DFT results

hybrid DFT (HSE06) run on rubidium lead fluoride (Rb3PbF6) [P21/c] finished: calculated E_g^dir = 1.44 eV
hybrid DFT (HSE06) run on strontium lead oxide (SrPbO2) [C2/c] finished: calculated E_g^dir = 2.24 eV, calculated band-gap energy (incl. SOC) = 2.17 eV